Calculated properties

r2SCAN+D3(BJ)-ATM run on In2GaAl2Sb5 (space group R3m) (remark: doubtful: the gap is so narrow that the bands may be inverted) finished: me* = 0.05 m_0